Formula & Symmetry & Case & lab value & Method & Remark & Result \\
\hline
MgYPd4Sn2 & R-3m & (11-20) face, 4.6 Å film & - & PBEsol & - & surface energy σ 1.03 J/m2 \\
beta-MoGe2 & I4/mmm & Sn substituting for Ge, 1 in 18 & - & LDA & - & electronic DOS in a window of about ±0.4 eV centered on the Fermi energy 0.272 states/eV per atom \\
Ti3Nb2C4 & C2/m & B substitutional on C (next to 1 Nb and 5 Ti), 1 in 12 & - & r2SCAN & - & substitution energy E_sub 1.09 eV \\
Sr3SSe2 & Immm & - & - & PBEsol & - & formation enthalpy -2.10 eV per atom \\
ZrCo2As2 & P4/nmm & - & - & MACE-MPA-0 (machine-learned potential) & - & C44 45.73 GPa; Voigt-Reuss-Hill Poisson ratio ν_VRH 0.389; polycrystalline longitudinal elastic wave velocity vl 5.350 km s⁻¹; transverse elastic wave velocity in the polycrystal 2.280 km s⁻¹; θD from the mean sound velocity 313.2 K \\
Y5AuCu4 & P4/mmm & (101) surface, 10.2 Å film & - & HSEsol & - & electronic DOS in a window of about ±0.2 eV centered on the Fermi energy 0.467 states/eV per atom \\
Mg6IrPd2 & P-3m1 & neutral vacant Mg site (next to 3 Ir, 7 Mg and 4 Pd), 36-atom cell, from the pure elements & - & r2SCAN & doubtful & defect formation enthalpy ΔHf 0.12 eV \\
Ir2CuO6 & P4_2/mnm & S substitutional on O (site 1 of 2), 1 in 24 & - & PBEsol & - & substitution energy E_sub 1.76 eV \\
ScTi2Ga4 & I4/mmm & (101) face, 12.5 Å film & - & r2SCAN & - & surface energy σ 1.51 J/m2 \\
Mg3V2O8 & Cmce & Nb substitutional on vanadium, 1 in 4 & undoped Mg3V2O8 (Cmce): optical gap = 3.85 eV (fundamental absorption boundary, optical absorption) & r²SCAN+rVV10 & - & computed width of the largest electronic gap close to EF 3.791 eV; computed E_LUMO − E_HOMO 3.791 eV \\
Li2MnF5 & C2/c & neutral vacant Li site, 32-atom cell, from the pure elements & - & r²SCAN+rVV10 & - & defect formation enthalpy ΔHf 4.51 eV \\
SrH4N2 & I41/amd & (001) surface, 13.6 Å film & - & HSE06 & - & EA 1.39 eV \\
Na3LaCl6 & R-3 & (11-20) face, 7.0 Å film & - & PBEsol & - & EA 2.57 eV \\
TiWCu & P4/nmm & (100) face, 6.3 Å film & - & r2SCAN & - & surface energy σ 2.99 J/m2 \\
FeSbO4 & Cmmm & - & - & PBEsol & doubtful: it relaxed to a cell whose proportions differ from the given one's by over 8% & net spin moment 0.75 μB per atom \\
MgAg2SiS4 & I-42m & (100) face, 11.0 Å film & - & PBEsol & - & surface energy σ 0.71 J/m2 \\